Within PBEsol on HSE06 geometries, a Tc-on-Hf substitution in monoclinic HfO2 [P21/c] (charge 0, spin 3/2, about C1 symmetry, nucleus: Hf with 7 O at 2.04 to 2.22 Å, 3.17 Å from the atom with the most spin) (remark: hardly checked against measurements for such a metal; the isotropic part lacks core polarization) is found to have a ¹⁷⁷Hf isotropic hyperfine parameter a_iso of 12.0 MHz and an axial part (A∥ − A_iso)/2 of the ¹⁷⁷Hf hyperfine tensor of 0.56 MHz.